According to PBEsol on rescaled r2SCAN geometries, interstitial phosphorus (Pᵢ) in Ni₃Si in Pm3̄m, #221 (p(PH₃) = p(H₂) = 1 bar, assuming no compound formation) (remark: not checked against measurements; the small cell strains the interstitial, raising its energy) has a log10 of the phosphorus solubility (atoms per host atom) at 100 °C of -35.1, a log10 of the phosphorus solubility (atoms per host atom) at 400 °C of -18.9 and a log10 of the phosphorus solubility (atoms per host atom) at 800 °C of -11.2.